Simulation summary

Ba1 H1 Lu1 Te2 in No. 123
functional: r²SCAN
conduction-band effective mass: 0.26 m0

Fe1 Ge2 in No. 136
functional: rSCAN
remark: doubtful: the gap is so narrow that the bands may be inverted
orientationally averaged effective hole mass (harmonic average): 0.215 m0